Compound	Symmetry	Theory	Result	measured
orthorhombic Be2TlRbF6	Imma, no. 74	r²SCAN shifted to the HSE06 gap	RI at 589 nm (along a) 1.60; refractive index for 589 nm light polarised parallel to the b-axis 1.53; refractive index along the c axis at 589 nm 1.55	-
cubic hafnium dodecaboride (HfB12)	Fm-3m, no. 225	r2SCAN	optical absorption per unit volume of a small spherical particle in water between 400 and 700 nm 23 μm²/μm³; optical absorption per unit volume of a small spherical particle in water between 700 and 1350 nm 7.8 μm²/μm³	-
monoclinic Ag2RhLa8	C2/m, no. 12	r2SCAN	number of 4d electrons per silver atom in filled states 9.7; band center ε_4d − EF of occupied Ag states -5.12 eV	-
tetragonal strontium dibromide (SrBr2)	P4/n, no. 85	r²SCAN+rVV10	shear modulus μ 14.7 GPa; elastic modulus 37.4 GPa; ν 0.28; ρ 4.33 g/cc; bulk modulus under hydrostatic loading 27.1 GPa; universal anisotropy index A^U 0.17	density = 4.216 g/cm³ (tetragonal, 298 K)
TiTaTe4	C2/m	r²SCAN+rVV10	reflection dip wavelength λ_dip 560 nm; dip reflectivity R_dip 29 %	-
monoclinic Hf2Sc	C2/c, no. 15	r2SCAN	mean net atomic charge of Sc from Bader analysis 1.21 e; mean net atomic charge of Hf from Bader analysis -0.60 e	-
tetragonal In2Mg2Ba	P4/nmm, no. 129	r2SCAN	electric field gradient Vzz at Ba 3.24 ×10²¹ V/m²; (Vxx − Vyy)/Vzz at the Ba site 0.00; modulus of the barium nuclear quadrupole coupling e²Qq/h 18.5 MHz; highest Ba NQR frequency 9.25 MHz	-
rhombohedral In2YCsCl6	R3, no. 146	r²SCAN+rVV10	mn* parallel to the (001) plane 1.2 m_0; electron effective mass along the c axis 0.72 m_0	-
hexagonal GaNi7	P-6m2, no. 187	r2SCAN	Ni 3d PDOS at EF (states/eV/Ni atom) 1.39; Ga 4s PDOS at EF (states/eV/Ga atom) 0.084; Ga 4p PDOS at EF (states/eV/Ga atom) 0.23	-
monoclinic AsP3O9	Cc, no. 9	r2SCAN	bulk modulus under hydrostatic loading 27.5 GPa	-
monoclinic ZrFeKSe3	P21/m, no. 11	r²SCAN+rVV10 shifted to the HSE06 gap	theoretical absorption edge offset above Eg 0.03 eV; photon energy at which the direct absorption coefficient reaches 10 μm⁻¹ 1.94 eV; α at 589 nm (direct transitions only) 15 per μm; ideal PCE at 0.5 μm absorber thickness (direct transitions only) 26.0 %	-
hexagonal Au2Ni3Sr	P6/mmm, no. 191	r2SCAN	interband part of Im ε(ω) at a photon energy of 0.5 eV 65; interband part of Im ε(ω) at a photon energy of 0.75 eV 27; interband part of Im ε(ω) at a photon energy of 1 eV 27; interband part of Im ε(ω) at a photon energy of 1.25 eV 26; interband part of Im ε(ω) at a photon energy of 1.5 eV 26; interband part of Im ε(ω) at a photon energy of 2 eV 17	-
monoclinic Pu2ONBr	C2/m, no. 12	r2SCAN	V/N 20.6 Å^3/atom	-
orthorhombic Au2PdLa	Cmcm, no. 63	r2SCAN	optical reflectivity R at 450 nm 47 %; optical reflectivity R at 550 nm 46 %; optical reflectivity R at 633 nm 51 %; optical reflectivity R at 650 nm 51 %	-
monoclinic BeHoKF6	P21/m, no. 11	r2SCAN	number of 3p electrons per potassium atom in filled states 6.0; occupied K 3p band centre relative to the VBM -9.17 eV; number of 5d electrons per holmium atom in filled states 1.0; occupied Ho 5d band centre relative to the VBM -2.20 eV; number of 2p electrons per fluorine atom in filled states 5.6; occupied F 2p band centre relative to the VBM -1.37 eV	-
monoclinic Nb2BaFr2O7	C2/m, no. 12	r2SCAN	density-of-states mass of conduction electrons 1.6 m_0; 300 K effective density of conduction-band states NC 5.1e+19 cm^-3; CB1–CB2 separation 0.07 eV; effective mass (holes) 3.2 m_0; density-of-states mass md* for holes 6.3 m_0; valence-band effective DOS at 300 K 3.9e+20 cm^-3	-